Sc3GaAl2N6 (Amm2) (-1.2% biaxial strain in the (100) plane) was studied in DFT (r2SCAN), where its computed band gap equals 2.0 eV.

CrMnB₈ (P2/m) was studied in SevenNet-l3i5 (machine-learned potential), where its Voigt–Reuss–Hill shear modulus equals 134.5 GPa and its polycrystalline Young's modulus (Hill) equals 330.5 GPa.